{"formula": "Co_Ni substitutional defect at the coincidence interface between NiAl(110) and O-terminated SiO₂(0001) (α-quartz)", "case": "substituting for Ni 3.1 Å from the interface plane, one solute atom per 1.74 nm², matched at 15:8 surface cells, rotated by 30°, SiO2 strained by 2.9% and 0.8%", "xc": "r²SCAN", "remark": "not checked against measurements; an idealized interface, with no sites tried inside the SiO2; the partner has distorted", "solute binding energy relative to a substitutional site in bulk NiAl, negative if bound [eV]": -0.03}
{"formula": "Ni-site W at the [1-10] symmetric tilt Σ3 (111) grain boundary in CsCl-type NiAl", "case": "one solute atom per 0.57 nm²", "xc": "r²SCAN", "remark": "not checked against measurements", "min E_seg vs. substitutional solute in bulk NiAl (E_seg < 0: segregation favored) [eV]": -0.38}
{"formula": "Mn substituting for Ni at the coincidence interface of NiAl(110) with Ta-terminated WC-type TaN(0001)", "case": "substituting on the most compressed Ni site, one solute atom per 1.51 nm², matched at 13:20 surface cells, rotated by 16.1°, TaN strained by 1.5% and -0.6%", "xc": "r²SCAN", "remark": "not checked against measurements; an idealized interface, with no sites tried inside the TaN", "solute binding energy relative to a substitutional site in bulk NiAl, negative if bound [eV]": 0.07}